Co<sub>2</sub>PdNi (#187), neutral C interstitial, 36-atom cell by SCAN+rVV10 (remark: doubtful) => net spin moment of the cell 42.24 μB